Calculated properties

PBEsol predicts that H at the Cu(111)/TaN(0001) coincidence interface with Ta-terminated WC-type TaN (area per solute 0.66 nm², supercell with 4:3 surface cells, rotation angle 30°, in-plane strains in TaN of -0.6% and -0.6%) (remark: the same calculation in r2SCAN missed its lab check; an idealized interface, with no sites tried inside the TaN; the conductor would break within itself first) has a Rice-Wang strengthening energy per solute atom (positive = strengthening, negative = embrittling), solute remaining on the TaN surface of -1.15 eV.

r2SCAN gives interstitial C at the metastable form of the coincidence interface of Al3Sc(111) with N-terminated wurtzite AlN(000-1) (one solute atom per 1.16 nm², matched at 4:13 surface cells, rotated by 13.9°, AlN strained by 3.2% and 3.2%) (remark: this method missed its lab check; an idealized interface, with no sites tried inside the AlN; the clean interface may be only metastable; the conductor would break within itself first; the fracture surfaces are metastable; includes a transfer of charge that parted faces wouldn't have) a Rice-Wang strengthening energy per solute atom (positive = strengthening, negative = embrittling), solute remaining on the AlN surface of -0.35 eV and a solute-induced change in the work of separation per unit area, with the solute left on the AlN fracture surface of -0.05 J/m².

PBEsol predicts that Sn-for-Ni substitution at the Σ5 (310)[001] symmetric tilt grain boundary in NiAl of CsCl type (one solute per 0.78 nm² of boundary area) (remark: not checked against measurements) has a Rice-Wang change in work of separation per solute atom, solute at its most stable site on either fracture surface (negative if embrittling) of -2.71 eV.

RPBE gives zinc impurity at the (11-22)[1-100] symmetric tilt boundary in hexagonal close-packed ruthenium (one solute per 0.95 nm² of boundary area) (remark: only its sign in r2SCAN was checked against measurements) a Rice-Wang change in work of separation per solute atom, solute at its most stable site on either fracture surface (negative if embrittling) of -1.18 eV.

PBEsol gives fcc Ir Σ3(112)[1-10] symmetrical tilt grain boundary with P solute (one solute per 0.72 nm² of boundary area) (remark: only its sign in r2SCAN was checked against measurements) a change in Griffith work of interfacial separation per solute atom (Rice-Wang, negative if embrittling), solute kept at the site where cleavage finds it of -2.57 eV.

PBEsol predicts that H interstitial at the coincidence-site interface between Si-terminated CoSi2(111) and N-terminated WC-type TaN(0001) (area per solute 0.86 nm², supercell with 7:12 surface cells, rotation angle 10.9°, in-plane strains in TaN of -2.2% and -2.2%) (remark: the same calculation in r2SCAN missed its lab check; an idealized interface, with no sites tried inside the TaN; a lower structure may exist; the clean interface may be only metastable; the conductor would break within itself first; the fracture surfaces are metastable) has a Rice-Wang strengthening energy per solute atom (positive = strengthening, negative = embrittling), solute remaining on the TaN surface of -1.29 eV.

r2SCAN predicts that N at the Σ3 (111)[1-10] symmetric tilt grain boundary in fcc Rh (one solute atom per 0.75 nm²) (remark: only its sign was checked against measurements; the host has moments that may be an artifact) has a Rice-Wang change in work of separation per solute atom, solute at its most stable site on either fracture surface (negative if embrittling) of -2.21 eV and a ΔW_sep per unit area with the solute on its preferred fracture surface, at the most stable site of -0.47 J/m².

r2SCAN predicts that interstitial F at the coincidence interface of Si-terminated CoSi2(111) with β-Si3N4(0001) (one solute atom per 0.49 nm², matched at 4:1 surface cells, rotated by 0°, Si3N4 strained by -1.2% and -1.2%) (remark: this method missed its lab check; an idealized interface, with no sites tried inside the Si3N4; may not be fully relaxed; the fracture surfaces are metastable) has a Rice-Wang strengthening energy per solute atom (positive = strengthening, negative = embrittling), solute remaining on the CoSi2 surface of -1.49 eV and a solute-induced change in the work of separation per unit area, with the solute left on the CoSi2 fracture surface of -0.49 J/m².